Calculated properties

| compound | symmetry | system | measured | functional | result |
|---|---|---|---|---|---|
| C3 O6 Zr7 | #162 | He in an interstitial position | - | r2SCAN | ΔM_tot of the cell on adding one He atom 0.00 μ_B |
| Ga4 Pa1 Pd1 Sn1 | #25 | - | - | r2SCAN | volume 19.5 A^3/atom |
| dizinc titanate (Zn2TiO4) | #148 | - | Zn2TiO4 (spinel, Fd-3m): density 5.295 g/cm³ (X-ray density) | r²SCAN+rVV10 | mass density 4.21 g cm⁻³; formation energy ΔEcp relative to the most competing phases 64 meV per atom; atomization energy per atom 5.14 eV atom⁻¹ |
| ZrNbSi | I4/mmm | (001) surface | - | r2SCAN | E_surf 1.93 J m-2 |
| K1 Li1 O1 (10-11) surface | #194 | - | - | r2SCAN | ionisation energy I at the semilocal level 2.04 eV; semi-local DFT electron affinity (EA) -1.23 eV |
| Cd16PdTe16 | R3m | - | - | r2SCAN | net magnetization 0.00 μB/atom |
| MgMnGa2 | P4/mmm | (111) surface | - | r2SCAN | work function φ 3.87 eV |
| P1 S2 Ti2 | #166 | - | - | r2SCAN | volume 18.3 A^3/atom |
| Al1 Mg2 Ru1 | #99 | - | - | r2SCAN | modulus of rigidity (G) 56 GPa; modulus of elasticity 134 GPa |
| Ni1 P1 Se1 | #61 | - | - | r2SCAN | mass density 5.92 g cm⁻³; formation energy ΔEcp relative to the most competing phases 52 meV per atom; atomization energy per atom 3.85 eV atom⁻¹; density of states at the Fermi level 0.59 per eV per atom |
| Hf3 N5 Rb1 Ti1 | #160 | - | - | PBEsol | volume 12.6 A^3/atom |
| B3 Cd1 Hg1 Ti2 | #164 | - | - | r²SCAN+rVV10 | net magnetization 0.00 μB/atom |